Computed values

formula; space group; system; theory; closest iridium–phosphorus distance, charge state -1 [Å]; Ir off-site displacement, q = -1 [Å]; closest iridium–phosphorus distance, charge state -2 [Å]; Ir off-site displacement, q = -2 [Å]
Ga3AlP4; P-43m; Ir on Al's site, an ordered alloy; DD-RSH-CAM; 2.31; 0.01; 2.28; 0.19